PBEsol predicts that stannite-type CuZn2GaS4 (uniaxially strained by +0.75% along [001]) has a total (electronic + ionic) dielectric constant of 10.
PBE predicts that tetragonal ordered InP0.5As0.5 (space group #115) ((001)-plane biaxial strain: -1%) has a theoretical band gap Eg of 0.3 eV.